{"formula": "Cu2SnTe3", "sg": "Imm2", "case": "(011) surface, ending in Te over Sn", "xc": "r2SCAN+rVV10", "WF [eV]": 5.3}
{"formula": "HoCo2Si2", "sg": "I4/mmm", "case": "(001) surface, ending in Si over 2 Co", "xc": "r2SCAN", "WF [eV]": 4.7}
{"formula": "Y2NiRu", "sg": "P4/mmm", "case": "(100) surface, ending in half a plane of NiRu over 2 Y", "xc": "r2SCAN", "WF [eV]": 3.9}
{"formula": "Pd3Y4Ge", "sg": "No. 25", "case": "(011) face, top layer Y, then Pd and Ge", "xc": "r2SCAN", "WF [eV]": 3.4}